Simulation summary

| compound | system | theory | remark | result |
|---|---|---|---|---|
| amorphous SiO2 with 4.1×10¹⁴ OH/cm² | MoO2Cl2 adsorbed on a full inhibitor layer of pivalic acid (bound by tBuCOOH + OH* → C5H9O2* + H2O; 2.8 per nm²), less one molecule per cell,, supercell area 1.45 nm², p_gas = 10 Pa | transition-state theory on HSE06-D3(BJ)//r2SCAN+rVV10 | not checked against measurements; one patch of a glass that a learned potential made; the slab has a lower form; with estimated vibrations | log10(equilibrium coverage) of the molecularly adsorbed species at 400 °C, as a fraction of sites and with reactions neglected -8.0 |
| clean tungsten (110) surface | bis(cyclopentadienyl)dimethylhafnium adsorbed on a full inhibitor layer of acetic acid (bound by AcOH → C2H3O2* + ½ H2; 7.4 per nm²), supercell area 1.48 nm², p_gas = 10 Pa | transition-state theory on r2SCAN+rVV10 | not checked against measurements; with estimated vibrations | log10(equilibrium coverage) of the molecularly adsorbed species at 250 °C, as a fraction of sites and with reactions neglected -10.0 |